First-principles data

Task: estimate the harmonic transition-state theory on r2SCAN+rVV10//rev-vdW-DF2 result for the reaction Co(cyclo[CCHCHCHCH])* → Co* + cyclo[CCHCHCHCH]* on Co/Si-terminated CoSi(100) precovered with 15.4 Si per nm² (lateral cell area: 1.17 nm²) (remark: the same calculation in rev-vdW-DF2 missed its lab check on clean surfaces' barriers; the surface itself rearranges; the barrier may be too high, as the path starts above the reactants' lowest state; the saddle has no imaginary mode on a rigid slab; the slab's lower magnetic state isn't used).
Answer: log10(k$_{1}$/s⁻¹), forward step, T = 200 °C -7.7, log10(k$_{1}$/s⁻¹), forward step, T = 300 °C -4.1 and log10(k$_{1}$/s⁻¹), forward step, T = 400 °C -1.6

Task: estimate the PBE0-D3(BJ) result for the gas-phase reaction InMe2(tBu) → InMe2 + tBu (remark: not checked against measurements).
Answer: bond dissociation enthalpy (BDE) at 298 K 197.2 kJ mol⁻¹ and reaction entropy ΔS$_{r}$ (298 K, 1 bar) 174 J/(mol K)

Task: estimate the LAK on r2SCAN geometries result for a Ga atom (with a share of the trapped electrons; neighbours O at 1.88, 1.98 and 2.04 Å; nearest metal Ga at 2.63 Å; 1.52 Å from the defect) at an O vacancy (charge 0; the missing O was bonded to 3 Ga; nearest metals Ga at 1.5 Å, Ga at 1.6 Å, Ga at 2.5 Å, Ga at 3.3 Å and Ga at 3.3 Å) in Ga$_{2}$O$_{3}$ (amorphous) (remark: such values missed their lab check; a learned potential made the glass).
Answer: ⁷¹Ga quadrupole coupling constant (C_Q) -30.4 MHz and quadrupole asymmetry parameter η 0.71

Task: estimate the HSE06 ΔSCF on r2SCAN+rVV10 geometries result for a Nb atom (bonded to 5 N) of gaseous pentakis(dimethylamido)niobium (Nb(NMe2)5) (isolated-molecule calculation) (remark: its lab check passed, but lacked some of these elements; less sure for a transition metal in a compound).
Answer: Nb 3d5/2 XPS peak shift in binding energy, referenced to Nb with 5 bonded Cl neighbours in NbCl$_{5}$ vapour -4.57 eV

Task: estimate the HISS result for N on O's site in amorphous In-Ga-Zn oxide (In:Ga:Zn = 4:2:3) (at an O site originally bonded to Ga at 1.85 Å, Zn at 1.87 Å, In at 2.14 Å) (remark: a learned potential made the glass; not checked against measurements, and a related check on crystals missed; a single hole may be bound too weakly; one site in one model).
Answer: transition level ε(+/0) measured down from the CBM 1.35 eV, transition level ε(0/−) measured down from the CBM 0.70 eV, transition level ε(+/0) measured from the VBM 1.63 eV and transition level ε(0/−) measured from the VBM 2.28 eV

Q: What does transition-state theory on HSE06-D3(BJ)//r2SCAN+rVV10 give for the reaction SiHCl3(g) → SiHCl2* + Cl* (dissociative adsorption) at two neighbouring atoms of a step's edge (bare Si and bare Si) on 4H-SiC(000-1) with bilayer-height steps and H termination away from the reaction site (lateral cell area of 2.62 nm²) (remark: r2SCAN+rVV10 missed its lab check on barriers; a lower path may exist; a spin crossing wasn't calculated; a structure isn't fully relaxed; its electronic state is in doubt)?
A: The log10(rate/s⁻¹) per free site from the gas at 1 Torr, 1100 °C is 2.9, the log10(rate/s⁻¹) per free site from the gas at 1 Torr, 1350 °C is 2.9 and the log10(rate/s⁻¹) per free site from the gas at 1 Torr, 1600 °C is 2.9.

Q: What does transition-state theory on r2SCAN+rVV10 give for the reaction Si-C + H2O → Si-OH + H-C of one molecule with one Si-C bond in hydrogenated amorphous silicon carbon nitride (SiCN:H) with 21 at.% H (model composition Si$_{46}$N$_{32}$C$_{26}$H$_{28}$) (scission of one 1.92 Å bond chosen for its low-lying transition state, with 2 N and 2 C around the attacked silicon and 1 H and 3 Si around the leaving carbon, whose other bonds lie 84°, 111° and 113° from it) (remark: not checked against measurements; the glass is a bond-switching model; other bonds change too; this glass's gap and easiest reactions may be those of defects; may be several orders of magnitude too high; the highest of 2 saddles; rough, as the saddle's unstable mode wasn't resolved; a higher saddle may lie on the way; counted from a lower form of the glass; no tunnelling or back reaction)?
A: The log10(r/s⁻¹) for the per-bond rate r at 25 °C and an equilibrium gas pressure of 1 bar is -3.9.

Task: estimate the DFT-r2SCAN result for an O atom (bonded to 1 In and 2 Zn; 3.63 Å from the defect) at interstitial H (charge +1; as a hydroxyl; nearest metals In at 2.6 Å, Zn at 2.7 Å, In at 2.8 Å, Ga at 3.0 Å and In at 3.1 Å) in InGaZnO$_{4}$ in a low-density amorphous state at 5.53 g/cm³ (remark: such values missed their lab check; a learned potential made the glass; the sign means little, as η is near 1).
Answer: oxygen-17 quadrupolar coupling C_Q -5.11 MHz and quadrupole asymmetry parameter η 0.96